Within r²SCAN, AuZr2O2 (I4/mmm) is found to have a number of electrons in occupied 5d states per Au atom of 9.6, a centroid of the occupied Au 5d PDOS (EF = 0) of -5.12 eV, a number of electrons in occupied 4d states per Zr atom of 2.4, a centroid of the occupied Zr 4d PDOS (EF = 0) of -4.28 eV, a number of electrons in occupied 2p states per O atom of 4.9 and a centroid of the occupied O 2p PDOS (EF = 0) of -6.79 eV.